Simulation summary

Crystal; Symmetry; Case; Functional; Remark; E_f [eV]
Zr2FePt9; P4/mmm; neutral Fe-on-Pt antisite (site 4 of 4), 24-atom cell, from the pure elements; r²SCAN; not the ground state; 0.50
RhLiNa2Cl6; R3; neutral native Rh interstitial, 30-atom supercell, elemental reference states; r2SCAN+D3(BJ)-ATM; doubtful: it includes the strain energy of another functional's geometry; 2.14
W5VN6; P-6m2; neutral W vacancy (site 3 of 3), 48-atom supercell, elemental reference states; GGA-PBEsol; -; -0.69
In5Pt; I4/mcm; neutral In vacancy (9-fold site), 24-atom host supercell, Pt-rich regime; PET-OMAD-S (machine-learned potential); -; 0.19